Simulation summary

Al<sub>2</sub>STe<sub>2</sub> in Imm2 | HSE06 | calculated E<sub>g</sub> (direct): 3.437 eV | hole effective mass (harmonic mean over directions): 0.591 mₑ | shear modulus (VRH average): 16.70 GPa | polycrystalline Young's modulus (Hill): 40.39 GPa | Poisson's ratio (Hill): 0.209 | v<sub>L</sub> (polycrystal): 3.454 km/s
CaSb<sub>2</sub>S<sub>4</sub> in R-3m | RS-DDH | calculated E<sub>g</sub> (direct): 1.390 eV